First-principles data

Within HSE06, rock-salt zinc(II) oxide (Fm-3m) (-1% biaxial strain in the (001) plane) (remark: doubtful: it includes the strain energy of another functional's geometry) is found to have a strain energy per atom of 1.638 meV per atom.
Within MEAM (force field), hexagonal close-packed nickel (+1.6% uniaxial strain along [1-100], other dimensions held) is found to have a strain energy per atom of 2.782 meV per atom and an axial stress under uniaxial loading (tensile positive) of 4.983 GPa.